Calculated properties

| crystal | case | functional | remark | result |
|---|---|---|---|---|
| amorphous Ga-Zn-O with Ga:Zn = 1:2 | Ga atom (bonded to 4 O at 1.84 to 1.89 Å), defect-free, melt-quenched sample 6 | r²SCAN with semicore states | such values missed their lab check; a learned potential made the glass | ⁷¹Ga QCC (C_Q) 18.2 MHz |
| amorphous In-Ga-Zn-O (In:Ga:Zn = 1:4:1) | Ga atom (neighbours O at 1.89, 1.93, 2.02 and 2.06 Å; H at 1.60 Å; nearest metal In at 3.05 Å; 1.6 Å from the defect) at an O vacancy holding one H (charge +1; as H on metal; the missing O was bonded to 2 Ga; nearest metals Ga at 1.8 Å, Ga at 2.4 Å, Zn at 2.7 Å, Ga at 2.9 Å and Zn at 3.0 Å) | LAK on r²SCAN geometries | such values missed their lab check; a learned potential made the glass | ⁷¹Ga QCC (C_Q) -19.2 MHz; ηQ 0.37 |